First-principles data

## SrAg(SO4)2 [P-1]
r2SCAN meta-GGA results
elastic constant (C45): 0.5 GPa
elastic constant (C46): -0.8 GPa
elastic constant (C56): -8.6 GPa